the (210) surface of antipolar orthorhombic (Pbca) Hf0.5Zr0.5O2, long axis a, with water at a chemical potential of -1.0 eV from a free molecule's energy at 0 K, lowest termination found by r2SCAN+rVV10 (remark: this method missed its lab check) → surface energy 1.02 J/m²